First-principles data

Q: What does B3LYP-D4/C-PCM with 12 explicit outer waters give for [MoO(C3H2O4)(OH)(H2O)2] dissolved in water (octahedral, doublet, ligand bound by 2 carboxyl O; ligand, in any protonation state: malonate)?
A: The average Mo–O(carboxyl) bond length is 2.045 angstrom, the average Mo–O distance to the oxo ligands is 1.675 angstrom, the mean Mo–O(hydroxo) distance is 1.946 angstrom, the mean bond length ⟨Mo–Ow⟩ is 2.217 angstrom, the H-bond count with outer waters (solute as donor) is 5 and the total number of HBs accepted from the outer solvating waters is 5.

Q: What does B3LYP-D4/C-PCM with 12 explicit outer waters give for [Mo(C2O4)(H2O)4]⁺(aq) (octahedral, quartet, ligand bound by 2 carboxyl O; ligand, in any protonation state: oxalate)?
A: The average Mo–O(carboxyl) bond length is 2.098 angstrom, the mean bond length ⟨Mo–Ow⟩ is 2.151 angstrom, the H-bond count with outer waters (solute as donor) is 8 and the total number of HBs accepted from the outer solvating waters is 5.